First-principles data

Crystal  System  Functional  Remark  Result
the reaction Ir(CO)* → Ir* + CO* on Si-terminated IrSi(011) (axes b < a < c) precovered with 15.3 Si per nm²  1.57 nm² cell  rev-vdW-DF2  this method missed its lab check on clean surfaces' barriers; the surface itself rearranges; an adsorbed state may be short-lived; the barrier may be far too high, as the path may not begin at the reactant's lowest pose; the layer is metastable; only an estimate, as no saddle converged  reverse activation energy relative to the separately adsorbed products 0.25 eV
the reaction SiH4* → SiH3* + H* on Rh(111) precovered with 11.9 F per nm²  1.01 nm² cell  rev-vdW-DF2  this method missed its lab check on clean surfaces' barriers; an adsorbed state may be short-lived  reverse activation energy relative to the separately adsorbed products 0.04 eV
surface reaction AlH(CH3)2(a) → AlH(CH3)(a) + CH3(a) on Al-terminated RuAl(100) with Ru preadsorbed at 22.3 atoms nm⁻²  1.07 nm² cell  RPBE//rev-vdW-DF2  a bond is so stretched that an adsorbate may be little more than its pieces; the program warned about an electronic state; the surface itself rearranges; the layer rearranges into a lower form than its reference; the layer has a lower arrangement that the search missed; the layer is metastable; further bonds break past the saddle  reverse activation energy relative to the separately adsorbed products 0.59 eV
the reaction SiH2Cl2* → SiHCl2* + H* on Co/Si-terminated CoSi(100) precovered with 3.4 CH2CHCH2 per nm²  1.17 nm² cell  r²SCAN+rVV10//rev-vdW-DF2  the same calculation in rev-vdW-DF2 missed its lab check on clean surfaces' barriers; the layer rearranges into a higher form than its reference, and a lower one may exist; the slab's lower magnetic state isn't used  reverse activation energy relative to the separately adsorbed products 0.41 eV; saddle-point energy with respect to the gaseous reactant -1.13 eV; difference in gas-referenced transition-state energy between the covered and clean surfaces (covered − clean) 0.41 eV